Crystal; Space group; expt.; Method; ΔE_f [eV per atom]
monoclinic Nd3Ni2TaO9; P21/c; -; r2SCAN+U; -3.01
SrCu2Al; P63/mmc; -; PBEsol; -0.22
monoclinic K2HgZn2SiTe6; C2/c; -; r2SCAN; -0.61
TaON; Pca21; -; r2SCAN; -2.08
orthorhombic RbNi2P2; Cmcm; -; r2SCAN; -0.60
MgTi2TaN4; P4/mmm; -; r2SCAN; -1.59
Sc6GeSe5; C2/m; -; r2SCAN; -1.72
tetragonal Ba2Al6SnTe12; P4/n; -; r2SCAN; -0.86
triclinic HfV3O6; P1; -; r2SCAN+U; -2.83
Zr3NiRuRhIn3; P-6; -; r2SCAN; -0.55
rhombohedral germanium(II) bromide; R-3m; -; r2SCAN+D4; -0.55
tetragonal HfMn3Co4; P4/mmm; -; r2SCAN; -0.23
Ca3MgAl6O13; R3m; -; r2SCAN; -3.23
CaNb2O4; Pbcm; -; r2SCAN; -2.91
hexagonal strontium difluoride; P63/mmc; SrF2 (Fm-3m): formation enthalpy -1218 kJ/mol (298 K); HSE06+D3; -3.85
rhombohedral LiAl6Si; R-3m; -; r2SCAN+rVV10; 0.12